PBE0 gives SrSnN2 (space group R-3m) a calculated energy gap of 2.95 eV.
HSE06 hybrid DFT predicts that La2SeS2 (space group Pnma) has a ΔEf of -2.37 eV per atom.
r2SCAN meta-GGA predicts that Heusler Ni2MnSi has a mass density of 7.33 g cm⁻³, an E_coh per atom of 4.74 eV per atom and a DOS(EF) of 0.50 per eV per atom.
r²SCAN+rVV10 predicts that RbTl3(CO3)Cl2 (space group Pm) has a volume per atom of 22.8 Å^3/atom.
r²SCAN+U+rVV10 predicts that V3SBr7 (space group P3m1) has a mass density of 4.41 g cm⁻³ and an energy relative to competing phases of 31 meV/atom.
DFT (PBE) predicts that Cs3NbTe4 (space group Cmc21) has a volume per atom of 50.7 Å^3/atom.
r²SCAN linear response, Monte Carlo predicts that LaMoO3 (space group R-3c) has a Néel point calculated by the linear-response method of 600 K.
DFT (PBE) predicts that ScRhB4 (space group Cmmm) has a modulus of elasticity in shear of 146.6 GPa and a Young modulus of 362 GPa.
r2SCAN meta-GGA predicts that GdNiC2 (space group Amm2) has a largest atomic magnetic moment of 6.99 μB, a saturation magnetization of 0.00 T, an absolute spin polarisation at the Fermi level of 0.0 % and an E(lowest non-FM order) − E(FM) of -6 meV per magnetic atom.
r2SCAN meta-GGA gives Ba2CuWO6 (space group I4/mmm) a modulus of elasticity in shear of 64 GPa and a Young modulus of 164 GPa.
DFT (PBE) predicts that YBS3 (space group Pna21) has a mass density of 3.35 g cm⁻³, an energy relative to competing phases of 50 meV/atom and an E_coh per atom of 5.15 eV per atom.
HSEsol predicts that Rb2WSe4 (space group Pnma) has a volume per atom of 33.0 Å^3/atom.